{"compound": "cubic W₃Mo₅", "space_group": "Im-3m", "system": "Cᵢ (q = 0) center, supercell size: 32 atoms, chemical potential limit: W-rich", "method": "DFT-PBEsol", "formation energy E_f [eV]": 1.68}
{"compound": "tetragonal La₃PtTe₂(100) surface", "space_group": "I4/mmm", "system": "8.9 Å thick layer", "method": "TM", "D(E) averaged from about 0.2 eV below to about 0.2 eV above EF [states/eV per atom]": 0.946}
{"compound": "orthorhombic Rh₃Al₂Pt₂₂", "space_group": "Fmm2", "system": "middle dopant–dopant configuration", "method": "optPBE-vdW", "remark": "doubtful: it includes the strain energy of another functional's geometry", "pair binding energy (negative = bound) [eV]": 0.046}
{"compound": "tetragonal SnS₂ (tin disulfide)", "space_group": "I4₁/amd", "system": "Ge_S center, 1 of 16 replaced", "method": "DFT (LDA)", "remark": "doubtful: it includes the strain energy of another functional's geometry", "ΔE_sub [eV]": 2.57}
{"compound": "triclinic BiInTe₃", "space_group": "P-1", "system": "V_Te (q = 0) center (next to 1 In), 30-atom simulation cell", "method": "DSH", "calculated width of the largest electronic gap close to EF [eV]": 1.238, "calculated HOMO-LUMO gap [eV]": 1.238}
{"compound": "Sc5CSe4", "space_group": "I4/m", "system": "I substituting for Se, 1 in 12", "method": "DFT (LDA)", "remark": "doubtful: it includes the strain energy of another functional's geometry", "ΔE_sub [eV]": 2.01}
{"compound": "monoclinic Sr₂HfTiO₆", "space_group": "C2/m", "system": "Hf_Sr (q = 0) center, 30-atom simulation cell", "method": "DFT-r2SCAN", "total magnetic moment per cell [μ_B]": 2, "largest local magnetic moment (spin contribution) [μ_B]": 0.675}
{"compound": "W3Mo2S10", "system": "sheet", "method": "HSE12s", "calculated width of the largest electronic gap close to EF [eV]": 2.154, "calculated HOMO-LUMO gap [eV]": 2.154}
{"compound": "tetragonal Cs₂AgAuCl₆(100) surface", "space_group": "I4/mmm", "system": "7.2 Å thick layer", "method": "DFT-HSE06", "mean distance to the closest neighbouring atom [Å]": 2.569, "extent of the slab's atomic coordinates along the surface normal [Å]": 7.048, "minimum nearest-neighbour distance [Å]": 2.291}
{"compound": "trigonal TlCdAsBr₆(11-20) surface", "space_group": "P312", "system": "13.9 Å thick layer", "method": "DFT (LDA)", "electron affinity χ [eV]": 4.16}
{"compound": "YRuPdSi2", "space_group": "I-4m2", "system": "Zn substituting for Si, 1 in 10", "method": "PET-MAD-S 1.6 (machine-learned potential)", "ΔE_sub [eV]": 1.25}
{"compound": "rhombohedral Mo₂Co₂Ni₃Si₈", "space_group": "R3m", "system": "As_Si center (site 6 of 8), 1 of 24 replaced", "method": "PET-OMAD-S (machine-learned potential)", "ΔE_sub [eV]": 0.36}